First-principles data

Formula & Symmetry & System & Functional & Remark & E_vac − EF [eV] & observed \\
\hline
NiCoSi2 (001) & P2_1 & 17.9 Å thick layer & r2SCAN & - & 4.82 & - \\
WN (11-20) & P6_3mc & 7.2 Å thick layer & PBEsol & - & 4.21 & WN (phase not stated): work function = 5 eV (capacitor top electrode material) \\
Co & - & film with its surfaces parallel to the (111) planes, thickness of about 14 Å, with substitution of the outermost Co by Pt & PBE & - & 5.27 & - \\
ZrTiCrN3 (010) & Imm2 & 8.8 Å thick layer & PBEsol & - & 2.96 & - \\
ordered TiSi0.5Ge0.5 (100) & C2/m & 6.6 Å thick layer & PBE & - & 3.63 & - \\
NiFeB2 (010) & Pmc2_1 & 7.9 Å thick layer & r2SCAN & doubtful & 5.19 & - \\
PbSiC2 & P3m1 & (11-20) surface, 5.1 Å film & PBE+D3(BJ) & doubtful & 4.78 & - \\
Mn2Al5 & P4/mbm & (100) surface, 13.2 Å film & PBEsol & - & 4.18 & - \\
TaNb2N3 & R32 & (10-10) surface, 4.4 Å film & PBEsol & - & 4.01 & - \\
Pd2SrGe2 (100) & I4/mmm & 6.5 Å thick layer & r2SCAN & - & 3.66 & - \\
MoHfN2 (11-20) & P-6m2 & 8.8 Å thick layer & PBE & - & 3.61 & - \\
Al5ScN6 (010) & C2/m & 4.4 Å thick layer & r2SCAN & - & 4.28 & - \\